| Crystal | System | Theory | Remark | Result |
|---|---|---|---|---|
| Q³ α-cristobalite SiO<sub>2</sub>(101) surface (4.9 SiOH nm⁻²) | band of the symmetric C-H stretch of CH2 bonded to C and Ru (2 modes per cell) at the reacting site after the step O-H* + Ru(EtCp)(dmpd) → O-Ru(dmpd)* + EtCpH (dmpd = 2,4-dimethylpentadienyl), lateral cell size 1.6 nm² | PBEsol | not checked against measurements; the product may have lower forms; rough, from few k-points | I<sub>IR</sub> per cell (in-plane, x + y) 29 km/mol |
| clean Si(001)-2×1 | band of the Ge-Si stretch of SiH2 bonded to Cl and Ge (one mode per cell) at the reacting site after the step SiH3Cl(g) → SiH2Cl* + H* (at neighbouring atoms of two dimers in one row (bare Si and bare Ge)), 2.4 nm² cell | r²SCAN+rVV10 | not checked against measurements; the product may have lower forms | infrared intensity I<sub>⊥</sub> (per cell, field perpendicular to the surface plane) 0.2 km/mol |
| β-Si<sub>3</sub>N<sub>4</sub>(0001) with surface densities of 6.0 nm⁻² for NH<sub>2</sub> and 6.0 nm⁻² for NH | band of the symmetric Si-C stretch of CH3 bonded to Si (mixed with the symmetric Si-N stretch of NH bonded to two Si; 2 modes per cell) at the reacting site after the step N-H* + SiMe3(NMe2) → N-SiMe2(NMe2)* + CH4, lateral cell size 1.5 nm² | PBEsol | not checked against measurements; the product may have lower forms; rough, from few k-points | I<sub>IR</sub> per cell (in-plane, x + y) 32 km/mol |
| bare amorphous InGaZnO4 | band of the rock of CH3 bonded to Al (mixed with the rock of CH3 bonded to Ga; the highest in wavenumber of 4 such; one mode per cell) at the reacting site before the step AlMe2* → AlMe* + Me* (earlier: AlMe3 monomer dissociates at its bond to Me), 1.2 nm² cell | rev-vdW-DF2 | not checked against measurements; one small patch, and a learned potential made the glass | infrared intensity I<sub>⊥</sub> (per cell, field perpendicular to the surface plane) 8.3 km/mol |
| pristine Ru(0001) slab | band of the S-C stretch of CH2 bonded to C and S (one mode per cell) at the reacting site after the step EtSH → SEt* + H* (EtSH dissociates at a bond to H), lateral cell size 1.0 nm² | PBEsol | not checked against measurements; the product may have lower forms | infrared intensity I<sub>⊥</sub> (per cell, field perpendicular to the surface plane) 1.8 km/mol |
| bare monoclinic HfO2(-111) | band of the rock of CH3 bonded to N (the 2nd highest in wavenumber of 3 such; one mode per cell) at the reacting site after the step SiMe2(NMe2)2 → SiMe2(NMe2)* + NMe2*, 1.3 nm² cell | r²SCAN+rVV10 | not checked against measurements; the product may have lower forms | infrared intensity I<sub>⊥</sub> (per cell, field perpendicular to the surface plane) 0.7 km/mol |